1. YSbSe (space group I4/mmm): r2SCAN-L density of states within about 0.2 eV of the Fermi level 0.063 states/eV per atom
2. HfZrCS (space group R3m): WC density of states within about 0.2 eV of the Fermi level 0.098 states/eV per atom
3. ReRh2 (space group Cmcm, No. 63), under 2.5 GPa: r2SCAN+SOC density of states within about 0.2 eV of the Fermi level 0.609 states/eV per atom
4. rhombohedral Bi, uniaxially strained by +1.5% along [1-100]: hybrid DFT (HSE06) density of states within about 0.2 eV of the Fermi level 0.046 states/eV per atom, energy relative to the unstrained cell 1.313 meV/atom, uniaxial stress, positive in tension 0.762 GPa
5. La2Pd2GaAs (space group P-6m2): DFT (r2SCAN) density of states within about 0.2 eV of the Fermi level 0.741 states/eV per atom, Drude plasma energy (mean over directions) 3.431 eV, Drude plasma energy (in the basal plane) 3.756 eV, Drude plasma energy (along c) 2.666 eV, resistivity times mean free path, ρλ (mean over directions) 17.71 10⁻¹⁶ Ω m², resistivity times mean free path, ρλ (in the basal plane) 17.46 10⁻¹⁶ Ω m²
6. Y2Si3 (space group Fdd2, No. 43): DFT-PBEsol density of states within about 0.2 eV of the Fermi level 0.396 states/eV per atom, shear modulus (Hill average) 50.98 GPa, Young's modulus (Hill average) 130.4 GPa, Poisson's ratio (Hill average) 0.279, longitudinal speed of sound in a polycrystal 5.998 km/s, transverse speed of sound in a polycrystal 3.323 km/s
7. Pd3CuZn2 (space group P4/mmm): DFT-PBEsol density of states within about 0.2 eV of the Fermi level 0.280 states/eV per atom, Drude plasma energy (mean over directions) 5.932 eV, Drude plasma energy (in the basal plane) 6.109 eV, Drude plasma energy (along c) 5.561 eV, resistivity times mean free path, ρλ (mean over directions) 11.61 10⁻¹⁶ Ω m², resistivity times mean free path, ρλ (in the basal plane) 10.38 10⁻¹⁶ Ω m²
8. NaMgAuF6 (space group P312, No. 149): vdW-DF-C09 (remark: doubtful: a missing or small moment may come from starting with too little spin, or none) density of states within about 0.2 eV of the Fermi level 1.091 states/eV per atom
9. Ca6Mg2C (space group Fm-3m, No. 225): DFT (r2SCAN) (remark: doubtful) density of states within about 0.2 eV of the Fermi level 0.862 states/eV per atom
10. TiGeAs (space group I4mm, No. 107): optB88-vdW density of states within about 0.2 eV of the Fermi level 0.410 states/eV per atom, mean Fermi velocity 5.322 10⁵ m/s
11. Hf2C (space group P-31m, No. 162), fixed Nb2C cell: DFT-PBEsol density of states within about 0.2 eV of the Fermi level 0.844 states/eV per atom
12. Ga2Ge (space group C2/m): DFT (LDA) (remark: doubtful: the cells may differ in a second way, such as a distortion that only some of them made, so their differences needn't come from the stated change) density of states within about 0.2 eV of the Fermi level 0.417 states/eV per atom, mean Fermi velocity 11.82 10⁵ m/s